Computed values

Q: What does HSE06 on r2SCAN geometries give for an extra La atom in amorphous SiOₓ with x = 1.5 (charge +1, mean over cells) (remark: not checked against measurements; the glass is a bond-switching model; may be too low, as a lower state was found)?
A: The migration energy barrier to a distance of 10 Å, referenced to the lowest site is 2.02 eV.

Task: estimate the DFT-r2SCAN result for a single interstitial Be atom in a-Al2O3 (charge +2, mean over cells) (remark: not checked against measurements; a learned potential made the glass).
Answer: migration energy barrier to a distance of 10 Å, referenced to the lowest site 2.56 eV

Task: estimate the HSE06 on r2SCAN geometries result for a single interstitial Mo atom in a-Al2O3 (charge +3, mean over cells) (remark: not checked against measurements; a learned potential made the glass; a lower path may be missing).
Answer: migration energy barrier to a distance of 10 Å, referenced to the lowest site 4.83 eV

Q: What does DD-PBE0 on r2SCAN geometries give for a single interstitial Mo atom in a-TiO2 (charge +6, mean over cells) (remark: not checked against measurements; a learned potential made the glass; a saddle is unconfirmed; a lower path may be missing)?
A: The migration energy barrier to a distance of 10 Å, referenced to the lowest site is 5.91 eV.

Q: What does r2SCAN+rVV10 on r2SCAN geometries give for a single interstitial Ir atom in a-HfSiO4 (charge +1, mean over cells) (remark: not checked against measurements; a learned potential made the glass)?
A: The migration energy barrier to a distance of 10 Å, referenced to the lowest site is 2.49 eV.

Q: What does DFT-r2SCAN give for an extra Ru atom in amorphous HfSiO4 (charge 0, mean over cells) (remark: not checked against measurements; a learned potential made the glass; an electronic state is unsure)?
A: The migration energy barrier to a distance of 10 Å, referenced to the lowest site is 1.66 eV.

Task: estimate the HSE06 on r2SCAN geometries result for a single interstitial Rb atom in a-SiO2 (charge +1, mean over cells) (remark: the same calculation in r2SCAN missed its lab check; a learned potential made the glass).
Answer: migration energy barrier to a distance of 10 Å, referenced to the lowest site 1.05 eV

Task: estimate the PBEsol on r2SCAN geometries result for interstitially incorporated Na in H-containing amorphous SiOCN (11% H) (charge +1, mean over cells) (remark: not checked against measurements; the glass is a bond-switching model).
Answer: migration energy barrier to a distance of 10 Å, referenced to the lowest site 0.84 eV

Task: estimate the DFT-r2SCAN result for a single interstitial Cu atom in a-HfSiO4 (charge +1, mean over cells) (remark: not checked against measurements; a learned potential made the glass).
Answer: migration energy barrier to a distance of 10 Å, referenced to the lowest site 1.06 eV

Task: estimate the DFT-r2SCAN result for a single interstitial Sr atom in a-InGaZnO4 (charge +2, mean over cells) (remark: not checked against measurements; a learned potential made the glass).
Answer: migration energy barrier to a distance of 10 Å, referenced to the lowest site 3.26 eV

Q: What does PBEsol on r2SCAN geometries give for a single interstitial Pb atom in a-SiO2 (charge +1, mean over cells) (remark: the same calculation in r2SCAN missed its lab check; a learned potential made the glass)?
A: The migration energy barrier to a distance of 10 Å, referenced to the lowest site is 0.82 eV.

Q: What does DFT-r2SCAN give for an extra Cu atom in hydrogenated amorphous silicon carbide (SiC:H) with 42% H (charge 0, mean over cells) (remark: not checked against measurements; the glass is a bond-switching model)?
A: The migration energy barrier to a distance of 10 Å, referenced to the lowest site is 1.84 eV.

Task: estimate the r2SCAN+rVV10 on r2SCAN geometries result for an additional Co atom dissolved in a-SiC:H (42% H) (charge 0, mean over cells) (remark: not checked against measurements; the glass is a bond-switching model; a lower path may be missing).
Answer: migration energy barrier to a distance of 10 Å, referenced to the lowest site 2.24 eV

Task: estimate the DFT-r2SCAN result for a single interstitial Ru atom in a-Si3N4 (charge 0, mean over cells) (remark: not checked against measurements; a learned potential made the glass; the guest binds to a flaw of the glass in some cells).
Answer: migration energy barrier to a distance of 10 Å, referenced to the lowest site 3.89 eV

Task: estimate the HSE06 on r2SCAN geometries result for an added copper atom in amorphous SiO2 with OH/Si = 1/6 (charge 0, mean over cells) (remark: not checked against measurements; the glass is a bond-switching model; a lower path may be missing).
Answer: migration energy barrier to a distance of 10 Å, referenced to the lowest site 1.64 eV

Q: What does r2SCAN+rVV10 on r2SCAN geometries give for a single interstitial Mo atom in a-Ta2O5 (charge +5, mean over cells) (remark: not checked against measurements; a learned potential made the glass; a saddle is unconfirmed; a lower path may be missing)?
A: The migration energy barrier to a distance of 10 Å, referenced to the lowest site is 3.89 eV.

Task: estimate the PBEsol on r2SCAN geometries result for an added Co atom in a-SiCN:H (H content 39 at.%) (charge 0, mean over cells) (remark: not checked against measurements; the glass is a bond-switching model).
Answer: migration energy barrier to a distance of 10 Å, referenced to the lowest site 1.72 eV

Task: estimate the DD-PBE0 on r2SCAN geometries result for one Al interstitial in carbon-doped oxide (SiCOH) with one in four bridges being CH2 (charge +1, mean over cells) (remark: not checked against measurements; the glass is a bond-switching model; an electronic state is unsure).
Answer: migration energy barrier to a distance of 10 Å, referenced to the lowest site 3.69 eV

Q: What does HSE06 on r2SCAN geometries give for a single interstitial Zn atom in a-Al2O3 (charge +2, mean over cells) (remark: not checked against measurements; a learned potential made the glass; a lower path may be missing)?
A: The migration energy barrier to a distance of 10 Å, referenced to the lowest site is 2.63 eV.

Task: estimate the DD-PBE0 on r2SCAN geometries result for a single interstitial Cu atom in a-As2Se3 (charge +1, mean over cells) (remark: the same calculation in r2SCAN missed its lab check; a learned potential made the glass; the guest binds to a flaw of the glass in some cells).
Answer: migration energy barrier to a distance of 10 Å, referenced to the lowest site 0.76 eV

Q: What does DFT-r2SCAN give for a single interstitial Sr atom in a-SiO2 (charge +2, mean over cells) (remark: not checked against measurements; a learned potential made the glass)?
A: The migration energy barrier to a distance of 10 Å, referenced to the lowest site is 1.17 eV.

Q: What does r2SCAN+rVV10 on r2SCAN geometries give for an extra Li atom in amorphous SiBCN with 8% H (charge +1, mean over cells) (remark: not checked against measurements; the glass is a bond-switching model; the guest binds to a flaw of the glass in some cells)?
A: The migration energy barrier to a distance of 10 Å, referenced to the lowest site is 1.20 eV.

Q: What does HSE06 on r2SCAN geometries give for a single interstitial Al atom in a-AlN (charge 0, mean over cells) (remark: not checked against measurements; a learned potential made the glass; charge or spin leaves the guest in some cells; an electronic state is unsure; a lower path may be missing)?
A: The migration energy barrier to a distance of 10 Å, referenced to the lowest site is 3.56 eV.

Q: What does DD-PBE0 on r2SCAN geometries give for a single interstitial Cu atom in a-ZnSnO3 (charge +1, mean over cells) (remark: not checked against measurements; a learned potential made the glass)?
A: The migration energy barrier to a distance of 10 Å, referenced to the lowest site is 1.52 eV.